Calculated properties

When the (110) facet of BeCsCl₃ (C2/m) (thickness t = 14.0 Å) is calculated with PBEsol, the electron affinity (EA) is 1.08 eV.